Calculated properties

## Pb4Se5S (#12)
r2SCAN results
remark: doubtful: it relaxed to a cell whose proportions differ from the given one's by over 8%
ΔHf: -0.40 eV per atom

## Sc4RhAu2Ga intermetallic (#166)
PBEsol results
ΔHf: -0.80 eV per atom

## SrCuSb (P63/mmc)
r2SCAN results
ΔHf: -0.84 eV per atom

## Cu3Ga intermetallic (#225)
HSE06 results
ΔHf: -0.12 eV per atom

## AgAlSiTe2Se2 (#5), ordered C2 structure with 33% unlike-atom pairs
HSE06 results
ΔHf: -0.46 eV per atom

## Ru2GeSi (#4)
PBEsol results
ΔHf: -0.50 eV per atom

## Mg2Cd2S3Se (#5)
r2SCAN results
ΔHf: -1.19 eV per atom

## strontium platinum hydride (Sr2PtH4) (#139)
r2SCAN results
ΔHf: -0.70 eV per atom

## Ir7In intermetallic (#225)
PBEsol results
ΔHf: 0.05 eV per atom

## Ga5SiTe4 (#87)
r2SCAN+SOC results
remark: doubtful: it includes the strain energy of another functional's geometry
ΔHf: -0.11 eV per atom

## In3Al2PSb4 (#5)
MACE-MPA-0+D3(BJ) (machine-learned potential) results
ΔHf: -0.11 eV per atom

## Sr3Pb5O8 (I4mm)
HSE06 results
remark: doubtful: it includes the strain energy of another functional's geometry
ΔHf: -1.61 eV per atom

## silver copper lead selenide (Ag2CuPbSe4) (#82)
SevenNet-l3i5 (machine-learned potential) results
ΔHf: -0.12 eV per atom

## LiAgPb2Te2F2 (#115)
PBEsol results
ΔHf: -1.15 eV per atom

## strontium copper tin germanide (Sr2Cu2SnGe3) (#38)
PET-OMAD-S (machine-learned potential) results
ΔHf: -0.45 eV per atom

## MnAg3 intermetallic (#139)
MACE-MPA-0 (machine-learned potential) results
remark: not the ground state
ΔHf: 0.15 eV per atom

## TaPt (Pm-3m)
LDA results
ΔHf: -0.28 eV per atom

## Na3Ag3Bi2 intermetallic (#166)
r2SCAN results
ΔHf: -0.26 eV per atom

## Ca3FeNb2O9 (P-3m1)
AM05 results
remark: doubtful: it includes the strain energy of another functional's geometry
ΔHf: -2.64 eV per atom

## GaSc3N3As (P3m1)
PET-MAD-S 1.6 (machine-learned potential) results
ΔHf: -1.22 eV per atom

## Ni2Cu2In5Bi intermetallic (#156)
HSE06 results
ΔHf: -0.06 eV per atom

## MgHfZrAg intermetallic (#99)
RPA@r2SCAN results
ΔHf: -0.10 eV per atom

## Mg3MnO4 (Cmmm)
r2SCAN results
ΔHf: -2.68 eV per atom

## Y2Si2O7 (#227)
MACE-MPA-0 (machine-learned potential) results
ΔHf: -3.22 eV per atom